Computed values

| compound | space group | theory | formation energy [eV per atom] |
|---|---|---|---|
| Sr2As2O3Se2 | C2 | r²SCAN | -1.80 |
| AgPdMoCl6 | P312 | r2SCAN+U+rVV10 | -0.90 |
| Li2ZnSiS4 | Pc | r2SCAN+rVV10 | -1.17 |
| Hg3Ni2Te2F6 | P-3m1 | r²SCAN | -1.52 |